Compound, Case, Functional, Remark, Reaction energy from total electronic energies [eV], Reaction Gibbs energy at 200 °C with all gaseous species at partial pressures of 1 bar [eV], Reaction Gibbs energy at 300 °C with all gaseous species at partial pressures of 1 bar [eV], Reaction Gibbs energy at 400 °C with all gaseous species at partial pressures of 1 bar [eV]
reaction Ti(N(CH3)2)2Cl2(g) + 2 SiHCl3(g) + 2 H2(g) → TiSi2(s) + 2 CH3NCH2(g) + 8 HCl(g), -, RPBE//rev-vdW-DF2, "this method missed its lab check, putting depositions too far uphill", 8.31, 4.66, 3.98, 3.30
reaction Ti(C6H6)2(g) + 3 AlH3(N(CH3)3)(g) → Al3Ti(s) + C6H6(g) + 3 N(CH3)3(g) + CH3CH2CH3(g) + 5/4 C2H4(g) + 1/2 CH4(g), -, rev-vdW-DF2, "this method missed its lab check, putting depositions too far uphill", -3.52, -4.76, -5.15, -5.52
the reaction Co(tmeda)Cl2(g) + 2 SiH(CH3)3(g) → Co(s) + tmeda(g) + 2 SiCl(CH3)3(g) + H2(g), tmeda: tetramethylethylenediamine, optB88-vdW//rev-vdW-DF2, "this method missed its lab check, putting depositions too far uphill", -1.22, -1.87, -1.98, -2.09
reaction 3 MoO2Br2(g) + 7 SiCl4(g) + 11 H2(g) → Mo3Si(s) + 6 SiBrCl3(g) + 10 HCl(g) + 6 H2O(g), -, optB88-vdW//rev-vdW-DF2, "this method missed its lab check, putting depositions too far uphill", 5.29, 4.80, 4.47, 4.15
reaction 1/2 [Cu(Me-amd)]2(g) → Cu(s) + 1/2 HMe-amd(g) + 1/2 CH3CHNCH3(g) + 1/2 HCN(g), "HMe-amd: N,N'-dimethylacetamidine, Me-amd: N,N'-dimethylacetamidinate", r²SCAN+rVV10//rev-vdW-DF2, "this method missed its lab check, putting depositions too far uphill", 0.30, -0.62, -0.79, -0.97
reaction Ni(Me-amd)2(g) → Ni(s) + 7/2 C(s) + 2 N2(g) + 9/2 CH4(g), "Me-amd: N,N'-dimethylacetamidinate", rev-vdW-DF2, "this method missed its lab check, putting depositions too far uphill", -3.62, -7.42, -8.11, -8.79
the reaction Mo(N(CH3)2)4(g) + 4 N2H4(g) → Mo(s) + 8 HCN(g) + 16 H2(g) + 2 N2(g), -, r²SCAN+rVV10//rev-vdW-DF2, "this method missed its lab check, putting depositions too far uphill", 14.23, -3.27, -6.08, -8.93
the reaction Rh(CH2CHCH2)(CO)2(g) + 3 NH3(g) → Rh(s) + 3 HCN(g) + 2 CO(g) + 11/2 H2(g), -, rev-vdW-DF2, "this method missed its lab check, putting depositions too far uphill", 7.46, 2.13, 1.29, 0.44
the reaction Co(acac)3(g) + 3/2 SiH3Cl(g) → CoSi(s) + 21/8 CH3CHCHC(CH3)O(g) + 1/2 SiHCl3(g) + 3/2 CO2(g) + 3/8 CO(g) + 2 H2(g), acac: acetylacetonate, RPBE//rev-vdW-DF2, "this method missed its lab check, putting depositions too far uphill", -0.60, -4.26, -4.95, -5.65
ZrI4(g) + 4 SiH3N(CH3)2(g) → ZrSi2(s) + 4 CH3NCH2(g) + 2 SiI2(g) + 8 H2(g), -, RPBE//rev-vdW-DF2, "this method missed its lab check, putting depositions too far uphill", 7.87, 1.42, 0.29, -0.86
reaction WO2Cl2(g) + 2/3 NH3(g) → W(s) + 1/3 N2(g) + O2(g) + 2 HCl(g), -, RPBE//rev-vdW-DF2, "this method missed its lab check, putting depositions too far uphill", 6.25, 5.03, 4.82, 4.61
reaction 5 Ta(CH3)3Cl2(g) + 7/2 H2(g) + 6 NH3(g) → Ta5N6(s) + 15 CH4(g) + 10 HCl(g), -, r²SCAN+rVV10//rev-vdW-DF2, "this method missed its lab check, putting depositions too far uphill", -13.04, -18.08, -18.99, -19.88
reaction 2 Ni(CH2CHCH2)Cp(g) + 31 Al(CH3)2Cl(g) → Ni2Al3(s) + 25/2 AlCp(g) + 31/2 Al(CH3)Cl2(g) + 97/2 H2(g), -, r²SCAN+rVV10//rev-vdW-DF2, "this method missed its lab check, putting depositions too far uphill", 40.88, 14.65, 10.81, 6.88
reaction Pt(CH3)3Cp(g) + 5 chd(g) → Pt(s) + 5 C6H6(g) + CpH(g) + 3 H2(g) + 3 CH4(g), "chd: 1,3-cyclohexadiene", RPBE//rev-vdW-DF2, "this method missed its lab check, putting depositions too far uphill", -4.89, -8.95, -9.64, -10.33
the reaction Mo((CH3)3CN)2(N(CH3)2)2(g) + 2 SiH4(g) → MoSi2(s) + 2 CH3C(CH2)CH3(g) + 2 CH3NCH2(g) + 6 H2(g) + N2(g), -, optB88-vdW//rev-vdW-DF2, "this method missed its lab check, putting depositions too far uphill", 2.68, -3.31, -4.37, -5.45
the reaction 29/2 ZrSi2(s) + Zr(CH3O)(MeCp)2(CH3)(g) → 1/2 ZrO2(s) + 15 ZrSi(s) + 14 SiC(s) + 10 H2(g), -, rev-vdW-DF2, "this method missed its lab check, putting depositions too far uphill", -6.92, -12.70, -13.47, -14.23
reaction 86/5 CuAl(s) + [Cu(Me-amd)]2(g) → 32/15 Cu9Al4(s) + 7/6 Al4C3(s) + 4 AlN(s) + 9/2 CH4(g), "Me-amd: N,N'-dimethylacetamidinate", rev-vdW-DF2, "this method missed its lab check, putting depositions too far uphill", -15.79, -17.85, -18.17, -18.50
reaction 10/3 Al(CH3CH(CH2)CH3)3(g) + RuCl4(g) → RuAl2(s) + 4/3 AlCl3(g) + 10 CH3C(CH2)CH3(g) + 5 H2(g), -, r²SCAN+rVV10//rev-vdW-DF2, "this method missed its lab check, putting depositions too far uphill", -0.51, -10.21, -11.93, -13.65
reaction 1/2 [RuCl2(CO)3]2(g) + H2O(g) → Ru(s) + CO2(g) + 2 CO(g) + 2 HCl(g), -, r²SCAN+rVV10//rev-vdW-DF2, "this method missed its lab check, putting depositions too far uphill", 2.73, 0.13, -0.35, -0.82
reaction TiF4(g) + 1/2 H2(g) + NH3(g) → TiN(s) + 4 HF(g), -, r²SCAN+rVV10//rev-vdW-DF2, "this method missed its lab check, putting depositions too far uphill", 2.87, 2.00, 1.83, 1.65
reaction Zr(N(CH3)2)4(g) + 3/2 [AlI3]2(g) + 5/2 H2(g) → ZrAl3(s) + 4 CH3NCH2(g) + 9 HI(g), -, optB88-vdW//rev-vdW-DF2, "this method missed its lab check, putting depositions too far uphill", 15.11, 8.72, 7.59, 6.47
reaction Co(acac)2(g) + Si2H6(g) → CoSi2(s) + 2 CH3CCH(g) + 2 HCHO(g) + 2 CO(g) + 4 H2(g), acac: acetylacetonate, r²SCAN+rVV10//rev-vdW-DF2, "this method missed its lab check, putting depositions too far uphill", 7.86, 1.53, 0.39, -0.75
the reaction Mo2N(s) + MoCl4(g) → 2 MoCl2(s) + MoN(s), -, optB88-vdW//rev-vdW-DF2, "this method missed its lab check, putting depositions too far uphill", -2.72, -1.44, -1.19, -0.94
the reaction 4 W(s) + N2H4(g) → 2 W2N(s) + 2 H2(g), -, r²SCAN+rVV10//rev-vdW-DF2, not checked against measurements, -1.61, -2.46, -2.54, -2.63
the reaction NiCp2(g) + 43/4 O2(g) → Ni(s) + 10 CO2(g) + 7/2 H2(g) + 3/2 H2O(g), -, optB88-vdW//rev-vdW-DF2, "this method missed its lab check, putting depositions too far uphill", -45.43, -47.20, -47.52, -47.85
the reaction 5 Ni2Al3(s) + Ni(Me-amd)2(g) → 11 NiAl(s) + 4 AlN(s) + 7/2 C(s) + 9/2 CH4(g), "Me-amd: N,N'-dimethylacetamidinate", rev-vdW-DF2, "this method missed its lab check, putting depositions too far uphill", -14.89, -16.93, -17.27, -17.59
reaction 5 Ti(CH3)2Cp2(g) + 9 SiH2Cl2(g) → Ti5Si3(s) + 10 CpH(g) + 6 SiHCl3(g) + 10/3 CH3CH2CH3(g) + 8/3 H2(g), -, rev-vdW-DF2, "this method missed its lab check, putting depositions too far uphill", 0.16, -4.91, -5.99, -7.04
reaction 6 Ni(s) + B2H6(g) → 2 Ni3B(s) + 3 H2(g), -, r²SCAN+rVV10//rev-vdW-DF2, not checked against measurements, -1.87, -3.27, -3.49, -3.72
reaction ScCp2Cl(g) + 19/4 [AlH(CH3)2]2(g) → Al3Sc(s) + 2 AlCp(g) + 7/2 Al(CH3)3(g) + AlCl(g) + 1/2 H2(g) + 17/2 CH4(g), -, r²SCAN+rVV10//rev-vdW-DF2, "this method missed its lab check, putting depositions too far uphill", 2.76, -2.72, -3.89, -5.04
the reaction Ni(CH2CHCH2)2(g) + AlI3(g) + 5/2 H2(g) → NiAl(s) + 2 CH3CHCH2(g) + 3 HI(g), -, optB88-vdW//rev-vdW-DF2, "this method missed its lab check, putting depositions too far uphill", -0.02, -0.49, -0.61, -0.73
reaction Al(CH3CH(CH2)CH3)3(g) + Ru(chd)(CO)3(g) → RuAl(s) + chd(g) + 3 CH3C(CH2)CH3(g) + 3 CO(g) + 3/2 H2(g), "chd: 1,3-cyclohexadiene", RPBE//rev-vdW-DF2, "this method missed its lab check, putting depositions too far uphill", 2.54, -2.63, -3.58, -4.52
reaction Ni(EtCp)2(g) + SiCl4(g) + H2(g) → NiSi(s) + 2 cyclo[C(CHCH3)CHCHCHCH](g) + 4 HCl(g), -, r²SCAN+rVV10//rev-vdW-DF2, "this method missed its lab check, putting depositions too far uphill", 4.24, 1.76, 1.30, 0.84